Computed values

H/Si(110) at a coverage of one H on every top-layer Si atom, etch step (*Si)(*SiH)SiCl2 + HCl(g) → (*SiH)SiCl3 + *SiH (HCl breaking the Si-Si back bond; once the site has reacted with 1 HCl), 1.25 nm² cell by HSE06-D3(BJ)//r²SCAN+rVV10 with a ωB97M-V cluster correction (remark: not checked against measurements) → E_ads of the reactant (negative if bound) -0.22 eV, E_rxn (product minus isolated reactants) -2.01 eV
α-cristobalite SiO2(101) at a hydroxyl coverage of 4.9 nm⁻² (one OH per silanol Si), reaction O-SiHCl2* + NH2 → O-SiCl2* + NH3 (hydrogen abstraction by a radical; following O-H* + SiHCl3 → O-SiHCl2* + HCl; the grafted Si is bonded to one O of the surface), 1.63 nm² cell by rev-vdW-DF2//r²SCAN+rVV10 (remark: not checked against measurements; no other adsorption site was searched) → E_ads before reaction (negative = bound) -0.06 eV